Computed values

Task: estimate the PBE0-D3(BJ)//ωB97X-D3(BJ) result for Cl atom loss from gaseous HfHCl2 to form HfHCl (remark: not checked against measurements).
Answer: bond dissociation energy at 0 K 5.40 eV

Task: estimate the scalar-relativistic r2SCAN result for an isolated neutral Na–Al atom pair (lowest electronic state found, the interaction energy over the bare nuclei's repulsion) (remark: not checked against measurements).
Answer: screening function (1.4 Å apart) 0.00602, screening function (1.5 Å apart) 0.00483, screening function (1.6 Å apart) 0.00389, screening function (1.8 Å apart) 0.00244, screening function (2 Å apart) 0.00140 and screening function (2.2 Å apart) 0.000424